Simulation summary

PdMn in Pm-3m, at the lattice parameters of NiMn; WC; net magnetic moment 2.02 μB/atom
GdMn6Ge6 in P6/mmm; PBE+U; volume 14.7 Å³/atom
Mn2AlAs3 in P-6m2; DFT (PBEsol); volume 16.5 Å³/atom
CoAg2Cu in P2/m, +1.6% (010) biaxial strain; EAM (force field); energy relative to the unstrained cell 4.940 meV/atom; mean in-plane stress, positive in tension 3.362 GPa
CrHfC2 in R-3m; DFT (PBE) (remark: doubtful); density 10.20 g/cm³; mean distance to the nearest neighbour 2.144 Å; lattice constant a 3.096 Å; lattice constant c 14.98 Å; mean distance from the Hf site to its 6 nearest neighbours 2.261 Å
BaZrAl8 in C2/m, uniaxially strained by +1.2% along [010]; DFT (PBEsol) (remark: doubtful); energy relative to the unstrained cell 0.799 meV/atom
Ti2SiGeO8 in Immm, +1.5% (001) biaxial strain; DFT (r2SCAN); longest distance from Ge to its first shell of neighbours 1.923 Å; strain normal to the (001) plane -0.338 %
InGa4P3As2 in R3m, biaxially strained by +2% in the (10-10) plane, cell otherwise fixed; DFT (PBEsol); mean distance to the nearest neighbour 2.419 Å; shortest distance from P to its first shell of neighbours 2.380 Å; longest distance from P to its first shell of neighbours 2.516 Å
La2TiO5 in Pnma, +2.4% uniaxial strain along [100], other dimensions held; DFT (PBEsol); energy relative to the unstrained cell 4.699 meV/atom; uniaxial stress, positive in tension 4.172 GPa
SnSb2P2I2 in R3m; PET-MAD-S 1.6 (machine-learned potential); formation energy 0.07 eV/atom
In2Ga2Sb3P in R3m, -1% (0001) biaxial strain; DFT (PBE); strain normal to the (0001) plane 0.509 %
MnNbS4 in Amm2, +1.6% (100) biaxial strain; rev-vdW-DF2; largest spin moment on one atom 2.492 μB; mean in-plane stress, positive in tension 2.611 GPa
Pd3IrPt2Ge3 in Pm, -1.5% (010) biaxial strain; DFT (r2SCAN); density of states within about 0.2 eV of the Fermi level 0.271 states/eV per atom; mean in-plane stress, positive in tension -3.317 GPa
EuTiO3 in Pm-3m, +1.2% (110) biaxial strain; SevenNet-0 (machine-learned potential); energy relative to the unstrained cell 3.503 meV/atom; mean in-plane stress, positive in tension 3.776 GPa
CdBe2N2 in P-3m1, on the lattice of MgBe2N2; rSCAN; hole mass (harmonic mean over directions) 0.553 m_e
ordered W0.5Mo0.5Se2 in P-6m2, biaxially strained by +1.6% in the (0001) plane, cell otherwise fixed; vdW-DF; mean electron effective mass 0.82 m_e
ordered Si0.5Ge0.5 in P3m1, pressurized to 4 GPa; Tersoff (force field); volume 20.4 Å³/atom
Ruddlesden–Popper Ba3Sn2O7; rigid-ion Morse (force field) (remark: without LO-TO splitting); highest zone-center phonon frequency 674 cm-1
SrSnHfZrO6 in R3m, -0.5% biaxial strain in the (0001) plane; DFT (PBE); volume 14.6 Å³/atom
ordered Si0.5Sn0.5 in Cm, -1% (010) biaxial strain; DFT (PBEsol); lattice constant a 13.97 Å; lattice constant b 4.237 Å; lattice constant c 7.246 Å; density 4.614 g/cm³; mean distance to the nearest neighbour 2.499 Å; shortest distance from Si to its first shell of neighbours 2.391 Å
MgSiO3 in C2/m; r2SCAN+D3(BJ); hole mass (harmonic mean over directions) 2.708 m_e
TiSeTe, atomically thin sheet; DFT (PBEsol); work function 5.23 eV
Sr2MnAs2O9 in C2/c; PBE+U; formation energy -2.33 eV/atom
TiWRuNi in P4mm; PET-OMat-S (machine-learned potential); shear modulus (Hill average) 76.45 GPa; Young's modulus (Hill average) 204.2 GPa; elastic constant C11 288.1 GPa; elastic constant C12 189.7 GPa; elastic constant C13 166.6 GPa; elastic constant C33 255.0 GPa